First-principles data

- adsorbed CF on TMS-capped α-cristobalite SiO$_2$(101), 2.4 O-TMS/nm² and 2.4 OH/nm², molecular adsorption, coverage 0.61 nm⁻²: r2SCAN+rVV10 (remark: distant slab atoms move, so it may depend on the cell's size; one of several forms of this termination; at best metastable, as a reacted form is lower in r2SCAN+rVV10) deformation energy of the surface 0.09 eV, deformation energy of the adsorbate 0.00 eV, interaction energy of the deformed adsorbate and surface -0.48 eV, nonlocal dispersion term of the adsorption energy -0.17 eV, zero-point energy change on adsorption 0.04 eV, highest harmonic wavenumber of the adsorbate 1305 cm-1
- SiMe3(NHSiMe3) adsorbed on bare hexagonal La2O3(0001), coverage 0.83 per nm², intact: r2SCAN+rVV10 deformation energy of the surface 0.07 eV, deformation energy of the adsorbate 0.26 eV, interaction energy of the deformed adsorbate and surface -1.19 eV, nonlocal dispersion term of the adsorption energy -0.61 eV